Simulation summary

Q: What does HSEsol give for Si₅C (#187) (ε_[11̄00] = -3%, uniaxial)?
A: The DOS within ~0.4 eV of EF is 0.078 states/eV per atom, the total energy per atom referenced to zero strain is 8.077 meV per atom and the uniaxial stress σ (positive in tension) is -4.936 GPa.

Q: What does BEEF-vdW give for PbSiTe₃ (#162)?
A: The DOS within ~0.4 eV of EF is 0.610 states/eV per atom.

Task: estimate the vdW-DF-C09 result for CuZnPt₂Ba₄Sb₄ (#44).
Answer: DOS within ~0.4 eV of EF 0.234 states/eV per atom

Q: What does LDA give for Al₄RhNiPt₂Ir₄ (#107)?
A: The DOS within ~0.4 eV of EF is 0.851 states/eV per atom and the Ir₂PtNiAl₂–Ir₂PtRhAl₂ mixing energy (P4mm endmembers as reference) is 18.70 meV per atom.